Calculated properties

a single Cu adatom on C2/m CuAl(20-1) with mixed Al/Cu termination (surface atoms shifted to the lowest-energy configuration found at the cut's own periodicity, cell setting with β = 125°) was studied in r²SCAN + transition-state theory with r²SCAN vibrations (remark: this method missed its lab check on pure metals' adatoms; this form of the face wouldn't be stable in equilibrium), where its log10 of the single-defect diffusivity in the [0-10] direction in cm² s⁻¹ at 300 °C equals -7.9, its log10 [δ_sD_s (cm³/s)] along [0-10], 100 °C, stoichiometric compound equals -27.9, its log10 [δ_sD_s (cm³/s)] along [0-10], 300 °C, stoichiometric compound equals -21.7 and its log10 [δ_sD_s (cm³/s)] along [0-10], 400 °C, stoichiometric compound equals -20.0.
the Al vacancy on Al-terminated L12 Al3Sc(210) (non-reconstructed surface, lowest-γ termination) was studied in RPBE + transition-state theory with r²SCAN vibrations (remark: the same calculation in r2SCAN missed its lab check on pure metals' adatoms; its lowest form is 2 × Al vacancy plus Al adatom; a lower path may exist; a lower form of the defect may exist; uses lower magnetic states in which it wasn't relaxed; this ideal face wouldn't be stable in equilibrium), where its log10 of the defect diffusivity perpendicular to [001] in cm²/s at 300 °C equals -12.5.
Within PBEsol + transition-state theory with r²SCAN vibrations, silicon-on-scandium-site plus scandium monovacancy pair in scandium silicide ScSi [Cmcm] (remark: the same calculation in r2SCAN missed its lab check on diffusion in compounds; its lowest form is 2 × Sc vacancy plus Si interstitial; a lower path may exist) is found to have a base-10 logarithm of the b-axis defect diffusivity in cm²/s at 300 °C of -19.2.
Interstitial Si in VSi2 [P6222] was studied in PBEsol + transition-state theory with r²SCAN vibrations (remark: the same calculation in r2SCAN missed its lab check on diffusion in compounds), where its log10 D_defect (cm²/s) at 300 °C, in-plane (⊥ c) equals -8.6.
Within r²SCAN + transition-state theory with r²SCAN vibrations, aluminum-on-copper-site plus copper monovacancy pair in Cu-Al compound Cu3Al [Pmmn] (cell chosen so that a < b) (remark: this method missed its lab check on diffusion in compounds; a lower path may exist) is found to have a base-10 logarithm of the b-axis defect diffusivity in cm²/s at 300 °C of -10.2.
Within PBEsol + transition-state theory with r²SCAN vibrations, Al–Zr vacancy pair in Al-Zr compound Al3Zr [I4/mmm] (D0_23 structure) (remark: the same calculation in r2SCAN missed its lab check on diffusion in compounds; a lower path may exist) is found to have a log10 D_defect (cm²/s) at 300 °C, in-plane (⊥ c) of -19.8.
Aluminum-on-lutetium-site plus lutetium monovacancy pair in Al-Lu compound Al2Lu [Fd-3m] was studied in RPBE + transition-state theory with r²SCAN vibrations (remark: the same calculation in r2SCAN missed its lab check on diffusion in compounds), where its log10 Dd (Dd in cm²/s, diffusivity of the defect itself, T = 300 °C) equals -12.9.
Within r²SCAN + transition-state theory with r²SCAN vibrations, the Al adatom on Ca-terminated C15 Al2Ca(111) (top atoms shifted to the lowest form found in the cut's own cell) (remark: this method missed its lab check on pure metals' adatoms; uses lower magnetic states in which it wasn't relaxed; this form of the face wouldn't be stable in equilibrium) is found to have a base-10 logarithm of the defect diffusion coefficient (cm²/s) at 300 °C of -7.8, a lg(δD) for surface mass transport, δD in cm³/s, T = 100 °C, stoichiometric crystal of -30.2, a lg(δD) for surface mass transport, δD in cm³/s, T = 300 °C, stoichiometric crystal of -22.7 and a lg(δD) for surface mass transport, δD in cm³/s, T = 400 °C, stoichiometric crystal of -20.7.
Within r²SCAN + transition-state theory with r²SCAN vibrations, the rhodium adatom on the Al termination of CsCl-type RhAl(210) (non-reconstructed surface, lowest-γ termination) (remark: this method missed its lab check on pure metals' adatoms; uses lower magnetic states in which it wasn't relaxed) is found to have a log10 of the single-defect diffusivity in the [001] direction in cm² s⁻¹ at 300 °C of -15.7, a log10 [δ_sD_s (cm³/s)] along [001], 100 °C, stoichiometric compound of -38.8, a log10 [δ_sD_s (cm³/s)] along [001], 300 °C, stoichiometric compound of -28.4 and a log10 [δ_sD_s (cm³/s)] along [001], 400 °C, stoichiometric compound of -25.5.
Within RPBE + transition-state theory with r²SCAN vibrations, Al on Mo's site paired with one Mo vacancy in Al8Mo3 [C2/m] (cell with β = 101°) (remark: the same calculation in r2SCAN missed its lab check on diffusion in compounds; a lower path may exist; uses lower magnetic states in which it wasn't relaxed; an unusually large prefactor, for which the harmonic approximation is untested) is found to have a log10(D_defect,a / cm² s⁻¹) at 300 °C of -43.7.
Within r²SCAN + transition-state theory with r²SCAN vibrations, interstitial Al (Al_i) in Al-Ca compound Al4Ca [I4/mmm] (remark: this method missed its lab check on diffusion in compounds) is found to have a log10 D_defect (cm²/s) at 300 °C, in-plane (⊥ c) of -5.2.
the Rh adatom on Si-terminated B20 RhSi(110) (ideal cut, lowest-energy termination) was studied in r²SCAN + transition-state theory with r²SCAN vibrations (remark: this method missed its lab check on pure metals' adatoms; a lower path may exist; uses lower magnetic states in which it wasn't relaxed), where its log10 of the defect diffusivity perpendicular to [001] in cm²/s at 300 °C equals -13.5, its common logarithm of the surface mass-transport product δD (cm³/s) across [001] in stoichiometric material at 100 °C equals -43.5, its common logarithm of the surface mass-transport product δD (cm³/s) across [001] in stoichiometric material at 300 °C equals -32.1 and its common logarithm of the surface mass-transport product δD (cm³/s) across [001] in stoichiometric material at 400 °C equals -29.0.
Within r²SCAN + transition-state theory with r²SCAN vibrations, Si on Ca's site paired with one Ca vacancy in CaSi [Cmcm] (remark: this method missed its lab check on diffusion in compounds; a lower path may exist; uses lower magnetic states in which it wasn't relaxed) is found to have a log10 of the defect diffusion coefficient along the c axis in cm²/s at 300 °C of -9.8.
the Nb vacancy on Al-terminated D022 Al3Nb(110) (non-reconstructed surface, lowest-γ termination) was studied in r²SCAN + transition-state theory with r²SCAN vibrations (remark: this method missed its lab check on pure metals' adatoms; a lower path may exist; may include the magnetism of the slab's underside; uses lower magnetic states in which it wasn't relaxed; an unusually large prefactor, for which the harmonic approximation is untested), where its log10 of the single-defect diffusivity in the [-110] direction in cm² s⁻¹ at 300 °C equals -39.1, its log10 [δ_sD_s (cm³/s)] along [-110], 100 °C, stoichiometric compound equals -97.5, its log10 [δ_sD_s (cm³/s)] along [-110], 300 °C, stoichiometric compound equals -65.2 and its log10 [δ_sD_s (cm³/s)] along [-110], 400 °C, stoichiometric compound equals -56.3.
Aluminum-on-zirconium-site plus zirconium monovacancy pair in Zr-Al compound ZrAl [Cmcm] was studied in RPBE + transition-state theory with r²SCAN vibrations (remark: the same calculation in r2SCAN missed its lab check on diffusion in compounds; its lowest form is Al vacancy plus 2 × Al on Zr's site; a lower path may exist), where its base-10 logarithm of the b-axis defect diffusivity in cm²/s at 300 °C equals -18.6.
Within RPBE + transition-state theory with r²SCAN vibrations, the Ru vacancy on Si-terminated CsCl-type RuSi(111) (ideal cut, lowest-energy termination) (remark: the same calculation in r2SCAN missed its lab check on pure metals' adatoms; this ideal face wouldn't be stable in equilibrium) is found to have a base-10 logarithm of the defect diffusion coefficient (cm²/s) at 300 °C of -21.2, a lg(δD) for surface mass transport, δD in cm³/s, T = 100 °C, stoichiometric crystal of -48.6, a lg(δD) for surface mass transport, δD in cm³/s, T = 300 °C, stoichiometric crystal of -35.5 and a lg(δD) for surface mass transport, δD in cm³/s, T = 400 °C, stoichiometric crystal of -31.9.